Calculated properties

| Crystal | Space group | Functional | Result |
|---|---|---|---|
| NaMgHgSb | F-43m | PET-OMAD-S (machine-learned potential) | Hill shear modulus 15.29 GPa; Hill-averaged Young's modulus 40.38 GPa; elastic stiffness c11 62.19 GPa; elastic stiffness c12 25.11 GPa; elastic stiffness c44 13.44 GPa; ν (Hill average) 0.320 |
| BaSrAu2P2 | No. 164 | hybrid DFT (HSE06) | Hill shear modulus 40.09 GPa; Hill-averaged Young's modulus 99.82 GPa; elastic stiffness c11 144.4 GPa; elastic stiffness c12 44.69 GPa; elastic stiffness c13 33.72 GPa; elastic stiffness c33 91.35 GPa |
| Pd2AuIn | P4/mmm | PET-OMat-S (machine-learned potential) | Hill shear modulus 47.80 GPa; Hill-averaged Young's modulus 128.3 GPa; elastic stiffness c11 184.3 GPa; elastic stiffness c12 104.0 GPa; elastic stiffness c13 116.2 GPa; elastic stiffness c33 179.5 GPa |
| NbOIBr | No. 1 | rVV10 | Hill shear modulus 20.11 GPa; Hill-averaged Young's modulus 49.66 GPa; frequency of the highest optical mode at Γ in the computed cell 420.8 cm^-1; mixing energy relative to NbOBr2 and NbOI2 in the C2 structure 5.721 meV atom⁻¹; ν (Hill average) 0.234 |
| MoFeIr2 | No. 119 | PET-OMat-S (machine-learned potential) | Hill shear modulus 152.0 GPa; Hill-averaged Young's modulus 367.7 GPa; elastic stiffness c11 367.8 GPa; elastic stiffness c12 176.9 GPa; elastic stiffness c13 129.2 GPa; elastic stiffness c33 309.3 GPa |
| KNaSe6At2 | No. 146 | PET-MAD-S 1.6 (machine-learned potential) | Hill shear modulus 1.34 GPa; Hill-averaged Young's modulus 3.80 GPa; elastic stiffness c11 14.72 GPa; elastic stiffness c12 12.94 GPa; elastic stiffness c13 4.56 GPa; elastic stiffness c33 7.34 GPa |
| Hg3ZnSeS2Te | No. 8 | DFT (LDA) | Hill shear modulus 17.08 GPa; Hill-averaged Young's modulus 46.81 GPa; frequency of the highest optical mode at Γ in the computed cell 288.0 cm^-1; ν (Hill average) 0.370; longitudinal sound velocity vl (polycrystalline) 3.328 km s⁻¹; transverse elastic wave velocity in the polycrystal 1.511 km s⁻¹ |
| BeSe | No. 136 | DFT (PBEsol) | Hill shear modulus 35.26 GPa; Hill-averaged Young's modulus 91.04 GPa; elastic stiffness c11 102.5 GPa; elastic stiffness c12 59.17 GPa; elastic stiffness c13 44.45 GPa |
| KNaZn2P2 | No. 164 | PET-OMat-S (machine-learned potential) | Hill shear modulus 27.60 GPa; Hill-averaged Young's modulus 66.70 GPa; elastic stiffness c11 123.7 GPa; elastic stiffness c12 35.80 GPa; elastic stiffness c13 5.26 GPa; elastic stiffness c33 49.38 GPa |
| CsK3Ag2Sb2 | No. 6 | DFT (PBEsol) | Hill shear modulus 8.16 GPa; Hill-averaged Young's modulus 21.31 GPa; frequency of the highest optical mode at Γ in the computed cell 195.7 cm^-1; mixing energy relative to K2AgSb and Cs2AgSb in the Cmcm structure 11.32 meV atom⁻¹; ν (Hill average) 0.305; longitudinal sound velocity vl (polycrystalline) 2.631 km s⁻¹ |
| Y2SeS2 | No. 15 | DFT (PBEsol) | Hill shear modulus 30.56 GPa; Hill-averaged Young's modulus 77.27 GPa; frequency of the highest optical mode at Γ in the computed cell 304.9 cm^-1; mixing energy relative to Y2Se3 and Y2S3 in the C2/c structure -7.075 meV atom⁻¹; ν (Hill average) 0.264; longitudinal sound velocity vl (polycrystalline) 4.848 km s⁻¹ |
| Cu2In2Te3S | No. 5 | PET-OMAD-S (machine-learned potential) | Hill shear modulus 19.47 GPa; Hill-averaged Young's modulus 52.03 GPa; frequency of the highest optical mode at Γ in the computed cell 294.2 cm^-1; mixing energy relative to CuInS2 and CuInTe2 in the I-42d structure 13.84 meV atom⁻¹; ν (Hill average) 0.336; longitudinal sound velocity vl (polycrystalline) 3.661 km s⁻¹ |
| CaLaZnCu | P3m1 | PET-OMat-S (machine-learned potential) | Hill shear modulus 18.54 GPa; Hill-averaged Young's modulus 48.68 GPa; elastic stiffness c11 68.81 GPa; elastic stiffness c12 31.27 GPa; elastic stiffness c13 25.73 GPa; elastic stiffness c33 88.39 GPa |
| BeHgS2 | No. 122 | PET-MAD-S 1.6+D3(BJ) (machine-learned potential) | Hill shear modulus 35.27 GPa; Hill-averaged Young's modulus 91.97 GPa; relative total energy (P-4m2 phase taken as zero) -62.43 meV atom⁻¹; ν (Hill average) 0.304; longitudinal sound velocity vl (polycrystalline) 4.560 km s⁻¹; transverse elastic wave velocity in the polycrystal 2.420 km s⁻¹ |
| TaTiW2 | No. 10 | SevenNet-0 (machine-learned potential) | Hill shear modulus 38.14 GPa; Hill-averaged Young's modulus 108.0 GPa; ν (Hill average) 0.416; longitudinal sound velocity vl (polycrystalline) 4.224 km s⁻¹; transverse elastic wave velocity in the polycrystal 1.600 km s⁻¹; elastic-constant Debye temperature TD 211.8 K |
| Sc2Te3 | Immm | DFT (PBEsol) | Hill shear modulus 26.06 GPa; Hill-averaged Young's modulus 62.52 GPa; ν (Hill average) 0.200; longitudinal sound velocity vl (polycrystalline) 3.569 km s⁻¹; transverse elastic wave velocity in the polycrystal 2.187 km s⁻¹; elastic-constant Debye temperature TD 234.4 K |